Q: What does rVV10 give for a sheet of Hf3 S4 Te2 (C2/m, no. 12) (2 layers)?
A: The cleaving energy is 0.33 J/m².